DFT results

1. C9H8N2O6 (P-1): r2SCAN+rVV10 shifted to the HSE06 gap lowest photon energy with direct absorption coefficient α_dir ≥ 1 μm⁻¹ 3.08 eV, theoretical absorption onset relative to the band gap 0.08 eV, lowest photon energy with direct absorption coefficient α_dir ≥ 10 μm⁻¹ 3.16 eV, linear absorption coefficient (direct transitions, 589 nm) 0.00 per μm, theoretical maximum power conversion efficiency of a 0.5 μm thick solar cell from direct absorption 3.3 %
2. monoclinic C₇H₄O₂SZn (C2/c): r2SCAN+rVV10 shifted to the HSE06 gap lowest photon energy with direct absorption coefficient α_dir ≥ 1 μm⁻¹ 3.75 eV, theoretical absorption onset relative to the band gap 0.04 eV, lowest photon energy with direct absorption coefficient α_dir ≥ 10 μm⁻¹ 4.12 eV, linear absorption coefficient (direct transitions, 589 nm) 0.00 per μm, theoretical maximum power conversion efficiency of a 0.5 μm thick solar cell from direct absorption 0.4 %
3. monoclinic CaTe₂O₅ (P2₁/c): r2SCAN shifted to the HSE06 gap lowest photon energy with direct absorption coefficient α_dir ≥ 1 μm⁻¹ 4.95 eV, theoretical absorption onset relative to the band gap 0.23 eV, lowest photon energy with direct absorption coefficient α_dir ≥ 10 μm⁻¹ 5.03 eV, linear absorption coefficient (direct transitions, 589 nm) 0.00 per μm, theoretical maximum power conversion efficiency of a 0.5 μm thick solar cell from direct absorption 0.0 %
4. Pb(BF4)2 (C2/m): r2SCAN shifted to the HSE06 gap + SOC lowest photon energy with direct absorption coefficient α_dir ≥ 1 μm⁻¹ 7.27 eV, theoretical absorption onset relative to the band gap 0.44 eV, lowest photon energy with direct absorption coefficient α_dir ≥ 10 μm⁻¹ 7.32 eV, linear absorption coefficient (direct transitions, 589 nm) 0.00 per μm, theoretical maximum power conversion efficiency of a 0.5 μm thick solar cell from direct absorption 0.0 %
5. trigonal MgMnSnCl₆ (P-31c): r2SCAN+U+rVV10 shifted to the HSE06 gap lowest photon energy with direct absorption coefficient α_dir ≥ 1 μm⁻¹ 4.19 eV, theoretical absorption onset relative to the band gap 0.03 eV, lowest photon energy with direct absorption coefficient α_dir ≥ 10 μm⁻¹ 4.39 eV, linear absorption coefficient (direct transitions, 589 nm) 0.00 per μm, theoretical maximum power conversion efficiency of a 0.5 μm thick solar cell from direct absorption 0.0 %
6. monoclinic Cs₃NpF₇ (Cm): r2SCAN shifted to the HSE06 gap lowest photon energy with direct absorption coefficient α_dir ≥ 1 μm⁻¹ 7.07 eV, theoretical absorption onset relative to the band gap 2.80 eV, lowest photon energy with direct absorption coefficient α_dir ≥ 10 μm⁻¹ 7.37 eV, linear absorption coefficient (direct transitions, 589 nm) 0.00 per μm, theoretical maximum power conversion efficiency of a 0.5 μm thick solar cell from direct absorption 0.0 %
7. monoclinic silicon dioxide (C2/c): r2SCAN shifted to the HSE06 gap lowest photon energy with direct absorption coefficient α_dir ≥ 1 μm⁻¹ 9.11 eV, theoretical absorption onset relative to the band gap 1.50 eV, lowest photon energy with direct absorption coefficient α_dir ≥ 10 μm⁻¹ 9.57 eV, linear absorption coefficient (direct transitions, 589 nm) 0.00 per μm, theoretical maximum power conversion efficiency of a 0.5 μm thick solar cell from direct absorption 0.0 %
8. jarandolite (CaB₃O₄(OH)₃): r2SCAN shifted to the HSE06 gap lowest photon energy with direct absorption coefficient α_dir ≥ 1 μm⁻¹ 8.17 eV, theoretical absorption onset relative to the band gap 0.44 eV, lowest photon energy with direct absorption coefficient α_dir ≥ 10 μm⁻¹ 8.95 eV, linear absorption coefficient (direct transitions, 589 nm) 0.00 per μm, theoretical maximum power conversion efficiency of a 0.5 μm thick solar cell from direct absorption 0.0 %